Crystal, Space group, System, Method, Remark, vt (polycrystal) [km/s], Debye characteristic temperature from elastic data [K]
Ta3Au, Cmmm, at 8 GPa, HSE06, -, 1.892, 246.8
Sc2TaFe intermetallic, Imm2, -, HSE06, -, 3.293, 413.2
Eu2Zn2GeSn, P-6m2, -, r²SCAN, doubtful: it relaxed to a cell whose proportions differ from the given one's by over 8%, 2.242, 253.7
BaCa3Te4, Cmmm, -, r²SCAN, -, 2.266, 227.8
Ta2Ag intermetallic, Fmmm, -, r²SCAN, -, 1.974, 253.4
FePdSb (iron palladium antimonide), P4/nmm, -, rVV10, -, 1.666, 215.6
MnCo2Ni9 intermetallic, I4/mmm, "I4/mmm ordering, 67% unlike pairs", MEAM (force field), -, 3.136, 467.9
CaI2 (calcium iodide), Pnma, -, r²SCAN, -, 1.366, 129.8